When tetragonal CaIr<sub>2</sub>Ge<sub>2</sub> in I4/mmm, no. 139 is calculated with r2SCAN, the wavelength (dip in reflectance) is 440 nm and the reflectance (dip in reflectance) is 34 %.